DFT results

Within r2SCAN meta-GGA, scandium-doped tetragonal Hf$_{0.5}$Zr$_{0.5}$O$_2$ (space group P42/nmc) with Sc on 12.5% of its cation sites and compensating vacancies on 3.12% of its O sites (on a (001) polar-phase template at 0% epitaxial strain, in its own energetically favored orientation, one Hf$_{14}$Zr$_{14}$Sc$_4$O$_{62}$ quasirandom configuration) (remark: the same calculation in r2SCAN+rVV10 missed its lab check; the tetragonal cell has distorted in this method) is found to have a total energy difference with respect to the Pca2_1 ferroelectric film of 12.6 meV per formula unit.
Within r²SCAN+rVV10, tetragonal ZrO$_2$:La,Ta (P42/nmc, 6.25% La and 6.25% Ta relative to all cations) (on a (001) polar-phase template at +2% epitaxial strain, in its own energetically favored orientation, one Zr$_{28}$La$_2$Ta$_2$O$_{64}$ quasirandom configuration) (remark: this method missed its lab check; the tetragonal cell is distorted, and is tetragonal only on average) is found to have a total energy difference with respect to the Pca2_1 ferroelectric film of 4.5 meV per formula unit.
tetragonal (P42/nmc) ZrO$_2$ doped with 12.5 at.% Ce (cation basis) (on a (111) polar-phase template at +2% epitaxial strain, in its own energetically favored orientation, one Zr$_{28}$Ce$_4$O$_{64}$ quasirandom configuration) was studied in HSE06 on r²SCAN+rVV10 geometries (remark: the same calculation in r2SCAN+rVV10 missed its lab check; the tetragonal cell is distorted, and is tetragonal only on average), where its total energy difference with respect to the Pca2_1 ferroelectric film equals 2.4 meV per formula unit.
polar orthorhombic (Pca21) HfO2 with La on 6.25% of the cation sites and compensating vacancies on 1.56% of the O sites (clamped to the polar phase's (111) plane at +1% biaxial strain, in its own lowest orientation, one quasi-random Hf30La2O63 cell) was studied in GGA-PBEsol (remark: not checked against measurements), where its total energy difference with respect to the Pca2_1 ferroelectric film equals 0.0 meV per formula unit.
Within r²SCAN+rVV10, Ce-alloyed polar Pca2₁ HfO$_2$ with Ce on 12.5% of cation sites (on a (001) polar-phase template at -2% epitaxial strain, in its own energetically favored orientation, one Hf$_{28}$Ce$_4$O$_{64}$ quasirandom configuration) (remark: not checked against measurements) is found to have a total energy difference with respect to the Pca2_1 ferroelectric film of -24.6 meV per formula unit.
scandium-doped tetragonal HfO$_2$ (space group P42/nmc) with Sc on 6.25% of its cation sites and compensating vacancies on 1.56% of its O sites (on a (111) polar-phase template at +1% epitaxial strain, in its own energetically favored orientation, one Hf$_{30}$Sc$_2$O$_{63}$ quasirandom configuration) was studied in HSE06 on r²SCAN+rVV10 geometries (remark: the same calculation in r2SCAN+rVV10 missed its lab check; the tetragonal cell is distorted, and is tetragonal only on average), where its total energy difference with respect to the Pca2_1 ferroelectric film equals 42.6 meV per formula unit.
tetragonal Hf$_{0.5}$Zr$_{0.5}$O$_2$:Y,Ta (P42/nmc, 6.25% Y and 6.25% Ta relative to all cations) (on a (001) polar-phase template at 0% epitaxial strain, in its own energetically favored orientation, one Hf$_{14}$Zr$_{14}$Y$_2$Ta$_2$O$_{64}$ quasirandom configuration) was studied in r2SCAN meta-GGA (remark: the same calculation in r2SCAN+rVV10 missed its lab check), where its total energy difference with respect to the Pca2_1 ferroelectric film equals 40.7 meV per formula unit.
monoclinic P21/c Hf$_{0.5}$Zr$_{0.5}$O$_2$ with 6.25% cation-site Lu doping and 1.56% of O sites vacant for charge compensation (on a (001) polar-phase template at +2% epitaxial strain, in its own energetically favored orientation, one Hf$_{15}$Zr$_{15}$Lu$_2$O$_{63}$ quasirandom configuration) was studied in r2SCAN meta-GGA (remark: not checked against measurements), where its total energy difference with respect to the Pca2_1 ferroelectric film equals -80.9 meV per formula unit.
Within r2SCAN meta-GGA, strontium-doped tetragonal HfO$_2$ (space group P42/nmc) with Sr on 6.25% of its cation sites and compensating vacancies on 3.12% of its O sites (on a (111) polar-phase template at -2% epitaxial strain, in its own energetically favored orientation, one Hf$_{30}$Sr$_2$O$_{62}$ quasirandom configuration) (remark: the same calculation in r2SCAN+rVV10 missed its lab check; the tetragonal cell is distorted, and is tetragonal only on average) is found to have a total energy difference with respect to the Pca2_1 ferroelectric film of -32.7 meV per formula unit.
Within DFT-LDA, monoclinic (P21/c) HfO2 with Sc on 12.5% of the cation sites and compensating vacancies on 3.12% of the O sites (clamped to the polar phase's (111) plane at +2% biaxial strain, in its own lowest orientation, one quasi-random Hf28Sc4O62 cell) (remark: not checked against measurements) is found to have a total energy difference with respect to the Pca2_1 ferroelectric film of 2.6 meV per formula unit.
monoclinic P21/c Hf$_{0.5}$Zr$_{0.5}$O$_2$ with 6.25% cation-site Ba doping and 3.12% of O sites vacant for charge compensation (on a (111) polar-phase template at +2% epitaxial strain, in its own energetically favored orientation, one Hf$_{15}$Zr$_{15}$Ba$_2$O$_{62}$ quasirandom configuration) was studied in r2SCAN meta-GGA (remark: not checked against measurements; the polar phase is strongly distorted), where its total energy difference with respect to the Pca2_1 ferroelectric film equals -6.3 meV per formula unit.
gadolinium-doped tetragonal HfO$_2$ (space group P42/nmc) with Gd on 6.25% of its cation sites and compensating vacancies on 1.56% of its O sites (on a (111) polar-phase template at 0% epitaxial strain, in its own energetically favored orientation, one Hf$_{30}$Gd$_2$O$_{63}$ quasirandom configuration) was studied in DFT-LDA (remark: the same calculation in r2SCAN+rVV10 missed its lab check; the tetragonal cell is distorted, and is tetragonal only on average), where its total energy difference with respect to the Pca2_1 ferroelectric film equals 27.2 meV per formula unit.
Within r²SCAN+rVV10, Ba:ZrO$_2$ in the antipolar Pbca phase, 6.25 cation% Ba, with compensating V_O on 3.12% of O sites (on a (111) polar-phase template at -2% epitaxial strain, in its own energetically favored orientation, one Zr$_{30}$Ba$_2$O$_{62}$ quasirandom configuration) (remark: not checked against measurements) is found to have a total energy difference with respect to the Pca2_1 ferroelectric film of -34.4 meV per formula unit.
Within r2SCAN meta-GGA, Mg:HfO$_2$ in the antipolar Pbca phase, 6.25 cation% Mg, with compensating V_O on 3.12% of O sites (on a (001) polar-phase template at -2% epitaxial strain, in its own energetically favored orientation, one Hf$_{30}$Mg$_2$O$_{62}$ quasirandom configuration) (remark: not checked against measurements) is found to have a total energy difference with respect to the Pca2_1 ferroelectric film of -40.8 meV per formula unit.
polar orthorhombic (Pca21) Hf0.5Zr0.5O2 with Sr on 6.25% of the cation sites and compensating vacancies on 3.12% of the O sites (clamped to the polar phase's (111) plane at 0% biaxial strain, in its own lowest orientation, one quasi-random Hf15Zr15Sr2O62 cell) was studied in DFT-LDA (remark: not checked against measurements), where its total energy difference with respect to the Pca2_1 ferroelectric film equals 0.0 meV per formula unit.
Within DFT-LDA, Sr-doped polar orthorhombic Hf$_{0.5}$Zr$_{0.5}$O$_2$ (Pca2₁) with Sr on 3.12% of cation sites and charge-compensating vacancies on 1.56% of O sites (on a (001) polar-phase template at -3% epitaxial strain, in its own energetically favored orientation, one Zr$_{16}$Hf$_{15}$SrO$_{63}$ quasirandom configuration) (remark: not checked against measurements) is found to have a total energy difference with respect to the Pca2_1 ferroelectric film of -61.8 meV per formula unit.